DFT results

* Ag₂GeS₂Se (Cmc2₁, #36): HSE06+SOC S_undoped(900 K) with DOS scattering -785 μV/K